formula	symmetry	case	functional	remark	result
BaSiO<sub>3</sub>	Amm2	-	PBEsol	-	hole mass (harmonic mean over directions) 1.701 m_e; shear modulus (Hill average) 55.09 GPa; Young's modulus (Hill average) 138.7 GPa; Poisson's ratio (Hill average) 0.259; longitudinal speed of sound in a polycrystal 5.605 km/s
LaAgO<sub>2</sub>	R-3m	-1% uniaxial strain along [0001]	PBEsol	without LO-TO splitting	highest zone-center phonon frequency 589 cm-1